Computed values

Calculations on RuAl on GaAs(001) with r2SCAN with HSE06 band edges (remark: this method failed a lab check: a barrier's change between two contacts on one III–V crystal; this method failed a lab check: a barrier's change between two nitrides or other such compounds on Si or Ge) yield a Schottky barrier height for electrons of 0.826 eV and a Schottky barrier height for holes of 0.399 eV. With r2SCAN+rVV10 with HSE06 band edges, we obtain for Mg(0001)/Hf-ended orthorhombic perovskite-type SrHfO3(101) a Schottky barrier height for electrons of 1.39 eV.